Simulation summary

1. CF on a (2×2)-O overlayer at hcp hollows on Ru(0001), θ_O = 1/4 ML, undissociated, 0.99 molecules/nm²: rev-vdW-DF2 (remark: not checked against measurements; at best metastable, as a reacted form is lower in r2SCAN+rVV10) energy of adsorption, negative when adsorption is favorable -4.92 eV
2. AlMe3 on H-terminated Ge(100)-(2×1) with one H per dimer atom, undissociated, 0.78 molecules/nm²: ωB97M-V//r2SCAN+rVV10 (remark: not checked against measurements; counts from the monomer, though the vapour can be largely dimers) energy of adsorption, negative when adsorption is favorable -0.62 eV
3. NiCp2 adsorbed on fluorinated α-Al2O3(0001), with 15.3 bridging F per nm², coverage 0.73 per nm², intact: HSE06-D3//r2SCAN+rVV10 (remark: not checked against measurements) energy of adsorption, negative when adsorption is favorable -0.50 eV
4. Al(CH3CH(CH2)CH3)2(acac) adsorbed on Al-terminated θ-CuAl2(001), acac: acetylacetonate: RPBE//rev-vdW-DF2 (remark: the same calculation in rev-vdW-DF2 missed its lab check) Ead (negative = bound) 0.09 eV, ΔEf [Al(s), CH4(g), H2O(g), H2(g) reference] 11.01 eV
5. SiBrI3 adsorbed on Si-terminated NbSi2(10-12): r2SCAN+rVV10//rev-vdW-DF2 (remark: the same calculation in rev-vdW-DF2 missed its lab check) Ead (negative = bound) -0.80 eV, formation energy referenced to gas-phase HBr, SiH4, HI and H2 -3.64 eV
6. dicobalt hexacarbonyl tert-butylacetylene adsorbed on Si(111), with one CH3 on each top Si atom, undissociated, 0.87 molecules/nm²: RPBE-D3//r2SCAN+rVV10 (remark: not checked against measurements) energy of adsorption, negative when adsorption is favorable -0.64 eV
7. HNEtMe adsorbed on bare monoclinic ZrO2(-111), undissociated, 0.75 molecules/nm²: r2SCAN+rVV10 energy of adsorption, negative when adsorption is favorable -1.58 eV
8. Si2H6 adsorbed on a NiSi(111) surface terminated by nickel and silicon and already carrying 1.9 cyclopentadienyl ligands per square nanometer, supercell area of 1.54 nm²: r2SCAN+rVV10//rev-vdW-DF2 (remark: the same calculation in rev-vdW-DF2 missed its lab check on clean surfaces) Ead (negative = bound) -0.47 eV